DFT results

BaSrVS4 in P2_1/m was studied in DFT (r2SCAN), where its magnetic Curie temperature equals 40 K, its T_ord (mean field) equals 53 K, its Curie-Weiss temperature θCW equals 53 K, its energy span of the magnon dispersion equals 44 meV, its Dsw equals 162 meV Å² and its exchange stiffness equals 0.36 pJ/m.

CsZn2(BO3)Cl2 in R32 (at 300 K) was studied in DFT (r2SCAN), where its lattice contribution to the thermal conductivity along a within one grain of size 100 nm equals 1.0 W m-1 K-1, its lattice thermal conductivity along the b axis within a single 100 nm grain equals 1.0 W m-1 K-1 and its κL ∥ c (within one 100 nm grain) equals 0.57 W m-1 K-1.

Within DFT (r2SCAN), LiBaHgF6 in P312 is found to have a zz component of the Hg electric-field-gradient tensor in its principal axis system of 3.30 ×10²¹ V/m², an EFG asymmetry (Hg) of 0.00, a Hg quadrupolar coupling constant CQ (absolute value) of 30.9 MHz and a max. NQR freq. (Hg) of 15.5 MHz.

Within r2SCAN with spin–orbit coupling, CoMn2Te4 in C2/m is found to have a magnetocrystalline anisotropy energy of 1.8 meV per magnetic atom.

Within r2SCAN+rVV10, RbPtP in P-6m2 is found to have a luminous transmittance of a 10 nm thick film of 54 %.

Hole-type charge carriers in Ag6SiO4(SeO4) in I4_1/amd was studied in r2SCAN with spin–orbit coupling (remark: The undoped crystal's own electrons and holes change the coefficient by 10 μV/K or more up to 10²⁰ per cm³ at 300 K, up to 10²⁰ at 600 K and up to 10²¹ at 900 K, and the second set's often at heavier doping and lower temperature too. Those values, of which some even have their sign reversed, hang on the gap, and on giving electrons and holes the same relaxation time. r2SCAN can close a real gap. HSE06 gives these bands a gap of 0.81 eV), where its Seebeck coefficient at room temperature and a carrier concentration of 1e+19 cm⁻³ equals -1 μV K⁻¹ and its Seebeck coefficient at room temperature and a carrier concentration of 1e+21 cm⁻³ equals 29 μV K⁻¹.

Hole-type charge carriers in ytterbium hexaboride (YbB6) in Pm-3m was studied in HSE06 with spin–orbit coupling, where its Seebeck coefficient at 600 K and a carrier concentration of 1e+18 cm⁻³ equals -54 μV K⁻¹, its Seebeck coefficient at 600 K and a carrier concentration of 1e+19 cm⁻³ equals -53 μV K⁻¹, its Seebeck coefficient at 600 K and a carrier concentration of 1e+20 cm⁻³ equals -38 μV K⁻¹ and its Seebeck coefficient at 600 K and a carrier concentration of 1e+21 cm⁻³ equals 34 μV K⁻¹.

Within hybrid DFT (HSE06), La8Pd4O21 in P6_3cm is found to have a calculated Eg of 0.25 eV.

MoMnPt2 in P4/mmm was studied in r2SCAN with spin–orbit coupling, where its orbital magnetic moment of molybdenum with spins along c equals 0.011 μB, its orbital magnetic moment of manganese with spins along c equals 0.026 μB, its orbital magnetic moment of molybdenum with spins along the a axis equals 0.022 μB and its orbital magnetic moment of manganese with spins along the a axis equals 0.033 μB.

Sc4Sb3 in I-43d was studied in DFT (r2SCAN), where its magnetic Curie temperature equals 454 K.

Holes in NaCuO in I4/mmm was studied in HSE06 with spin–orbit coupling (remark: The holes are so heavy that they may hop rather than move in bands, which the calculation assumes), where its Seebeck coefficient at 600 K and a carrier concentration of 1e+18 cm⁻³ equals 810 μV K⁻¹, its Seebeck coefficient at 600 K and a carrier concentration of 1e+19 cm⁻³ equals 612 μV K⁻¹, its Seebeck coefficient at 600 K and a carrier concentration of 1e+20 cm⁻³ equals 414 μV K⁻¹ and its Seebeck coefficient at 600 K and a carrier concentration of 1e+21 cm⁻³ equals 219 μV K⁻¹.

Within r2SCAN with HSE06 band edges, Ta incorporated on the Hf sublattice (TaHf) in antipolar orthorhombic hafnium(IV) oxide (in the growth that favours it most) is found to have a formation energy in the +1 charge state with the Fermi level at the valence band maximum of -3.90 eV, a formation energy in the 0 charge state with the Fermi level at the valence band maximum of 0.85 eV and a formation energy in the -1 charge state with the Fermi level at the valence band maximum of 5.99 eV.